DFT results

## Zn$_{4}$P$_{6}$N$_{12}$Te (I-43m, cubic)
r²SCAN + SOC results
valence-band spin splitting: 0.00 meV
conduction-band spin splitting: 0.00 meV

## Sr$_{4}$GeN$_{4}$ (P2$_{1}$/c, monoclinic)
r²SCAN + SOC results
valence-band spin splitting: 0.00 meV
spin-splitting parameter α of the valence band: 0.00 eV Å
conduction-band spin splitting: 0.00 meV
conduction-band spin-splitting coefficient α: 0.00 eV Å

## Na$_{6}$O(PO$_{4}$)I (F-43m, cubic)
r²SCAN + SOC results
valence-band spin splitting: 21 meV
conduction-band spin splitting: 0.00 meV

## ZnInF$_{3}$ (Pm-3m, cubic)
r²SCAN + SOC results
valence-band spin splitting: 0.00 meV
spin-splitting parameter α of the valence band: 0.00 eV Å
conduction-band spin splitting: 0.00 meV
conduction-band spin-splitting coefficient α: 0.00 eV Å

## AgZrO(AsO$_{4}$) (C2/c, monoclinic)
r²SCAN + SOC results
valence-band spin splitting: 0.00 meV
spin-splitting parameter α of the valence band: 0.00 eV Å
conduction-band spin splitting: 0.00 meV
conduction-band spin-splitting coefficient α: 0.00 eV Å

## CsHF (I4/mmm)
r²SCAN + SOC results
valence-band spin splitting: 0.00 meV
spin-splitting parameter α of the valence band: 0.00 eV Å
conduction-band spin splitting: 0.00 meV
conduction-band spin-splitting coefficient α: 0.00 eV Å

## Sr$_{6}$Bi$_{2}$O$_{11}$ (P1, triclinic)
r²SCAN + SOC results
valence-band spin splitting: 0.00 meV
conduction-band spin splitting: 0.00 meV

## AgIn$_{2}$AsS$_{2}$ (I-4m2, tetragonal)
r²SCAN + SOC results
valence-band spin splitting: 2 meV
spin-splitting parameter α of the valence band: 0.31 eV Å
conduction-band spin splitting: 2 meV
conduction-band spin-splitting coefficient α: 0.37 eV Å

## CsH$_{2}$PO$_{2}$ (Pnma, orthorhombic)
r²SCAN + SOC results
valence-band spin splitting: 0.00 meV
spin-splitting parameter α of the valence band: 0.00 eV Å
conduction-band spin splitting: 0.00 meV
conduction-band spin-splitting coefficient α: 0.00 eV Å

## Pt$_{2}$HfO$_{6}$ (P-31m, trigonal)
r²SCAN + SOC results
valence-band spin splitting: 0.00 meV
spin-splitting parameter α of the valence band: 0.00 eV Å
conduction-band spin splitting: 0.00 meV
conduction-band spin-splitting coefficient α: 0.00 eV Å

## Rb4Sr3UO8 (R-3m)
r²SCAN + SOC results
valence-band spin splitting: 0.00 meV
spin-splitting parameter α of the valence band: 0.00 eV Å
conduction-band spin splitting: 0.00 meV
conduction-band spin-splitting coefficient α: 0.00 eV Å

## NaAgTiCl$_{6}$ (P312, trigonal)
r²SCAN + SOC results
valence-band spin splitting: 42 meV
spin-splitting parameter α of the valence band: 0.36 eV Å
conduction-band spin splitting: 0.00 meV

## RbH$_{2}$Cl$_{3}$ (C2/c, monoclinic)
r²SCAN + SOC results
valence-band spin splitting: 0.00 meV
spin-splitting parameter α of the valence band: 0.00 eV Å
conduction-band spin splitting: 0.00 meV
conduction-band spin-splitting coefficient α: 0.00 eV Å

## Na$_{3}$BaSr$_{2}$BiSb$_{2}$ (Amm2, orthorhombic)
r²SCAN + SOC results
valence-band spin splitting: 0.00 meV
spin-splitting parameter α of the valence band: 0.06 eV Å
conduction-band spin splitting: 0.00 meV

## Cd2GeP4 (Pnma)
r²SCAN + SOC results
valence-band spin splitting: 0.00 meV
spin-splitting parameter α of the valence band: 0.00 eV Å
conduction-band spin splitting: 0.00 meV
conduction-band spin-splitting coefficient α: 0.00 eV Å

## Rh$_{2}$TeSCl$_{2}$ (Cm, monoclinic)
r²SCAN + SOC results
valence-band spin splitting: 33 meV
conduction-band spin splitting: 7 meV
conduction-band spin-splitting coefficient α: 0.30 eV Å

## Cs$_{2}$NaLi$_{3}$Sb$_{2}$ (Pm, monoclinic)
r²SCAN + SOC results
valence-band spin splitting: 0.00 meV
spin-splitting parameter α of the valence band: 0.17 eV Å
conduction-band spin splitting: 0.00 meV

## C$_{10}$H$_{8}$AuCl$_{2}$N$_{3}$O$_{3}$ (C2/c, monoclinic)
r²SCAN + SOC results
valence-band spin splitting: 0.00 meV
spin-splitting parameter α of the valence band: 0.00 eV Å
conduction-band spin splitting: 0.00 meV
conduction-band spin-splitting coefficient α: 0.00 eV Å

## Ca4N2Se (Cmcm)
r²SCAN + SOC results
valence-band spin splitting: 0.00 meV
spin-splitting parameter α of the valence band: 0.00 eV Å
conduction-band spin splitting: 0.00 meV
conduction-band spin-splitting coefficient α: 0.00 eV Å

## Na$_{2}$Cu$_{4}$S$_{3}$ (C2/m, monoclinic)
r²SCAN + SOC results
valence-band spin splitting: 0.00 meV
spin-splitting parameter α of the valence band: 0.00 eV Å
conduction-band spin splitting: 0.00 meV
conduction-band spin-splitting coefficient α: 0.00 eV Å

## Ca2YAgSe4 (P2/m)
r²SCAN + SOC results
valence-band spin splitting: 0.00 meV
spin-splitting parameter α of the valence band: 0.00 eV Å
conduction-band spin splitting: 0.00 meV
conduction-band spin-splitting coefficient α: 0.00 eV Å

## YInSe$_{2}$ (R3m, rhombohedral)
r²SCAN + SOC results
valence-band spin splitting: 0.00 meV
conduction-band spin splitting: 0.00 meV
conduction-band spin-splitting coefficient α: 0.12 eV Å

## SbAsF$_{8}$ (P2$_{1}$/m, monoclinic)
r²SCAN + SOC results
valence-band spin splitting: 0.00 meV
spin-splitting parameter α of the valence band: 0.00 eV Å
conduction-band spin splitting: 0.00 meV
conduction-band spin-splitting coefficient α: 0.00 eV Å

## K$_{4}$Os$_{2}$OCl$_{10}$ (I4/mmm, tetragonal)
r²SCAN + SOC results
valence-band spin splitting: 0.00 meV
spin-splitting parameter α of the valence band: 0.00 eV Å
conduction-band spin splitting: 0.00 meV
conduction-band spin-splitting coefficient α: 0.00 eV Å

## Ba5Bi2OTe (P4/mmm)
r²SCAN + SOC results
valence-band spin splitting: 0.00 meV
spin-splitting parameter α of the valence band: 0.00 eV Å
conduction-band spin splitting: 0.00 meV
conduction-band spin-splitting coefficient α: 0.00 eV Å

## Rb$_{3}$SiH$_{7}$ (P4/mbm, tetragonal)
r²SCAN + SOC results
valence-band spin splitting: 0.00 meV
spin-splitting parameter α of the valence band: 0.00 eV Å
conduction-band spin splitting: 0.00 meV
conduction-band spin-splitting coefficient α: 0.00 eV Å

## MgVAsO6 (P-31c)
r²SCAN + SOC results
valence-band spin splitting: 0.00 meV
spin-splitting parameter α of the valence band: 0.00 eV Å
conduction-band spin splitting: 0.00 meV
conduction-band spin-splitting coefficient α: 0.00 eV Å

## C$_{9}$H$_{6}$IN (P2$_{1}$/c, monoclinic)
r²SCAN + SOC results
valence-band spin splitting: 0.00 meV
spin-splitting parameter α of the valence band: 0.00 eV Å
conduction-band spin splitting: 0.00 meV
conduction-band spin-splitting coefficient α: 0.00 eV Å

## Ba$_{2}$Ag$_{2}$TeSeF$_{2}$ (P4mm, tetragonal)
r²SCAN + SOC results
valence-band spin splitting: 0.00 meV
spin-splitting parameter α of the valence band: 0.07 eV Å
conduction-band spin splitting: 0.00 meV

## Sc$_{2}$O$_{2}$Se (I4/mmm, tetragonal)
r²SCAN + SOC results
valence-band spin splitting: 0.00 meV
spin-splitting parameter α of the valence band: 0.00 eV Å
conduction-band spin splitting: 0.00 meV
conduction-band spin-splitting coefficient α: 0.00 eV Å

## C4H6N11NaO2 (C2/c)
r²SCAN + SOC results
valence-band spin splitting: 0.00 meV
spin-splitting parameter α of the valence band: 0.00 eV Å
conduction-band spin splitting: 0.00 meV
conduction-band spin-splitting coefficient α: 0.00 eV Å

## BaIn$_{2}$P$_{2}$ (P2/m, monoclinic)
r²SCAN + SOC results
valence-band spin splitting: 0.00 meV
spin-splitting parameter α of the valence band: 0.00 eV Å
conduction-band spin splitting: 0.00 meV
conduction-band spin-splitting coefficient α: 0.00 eV Å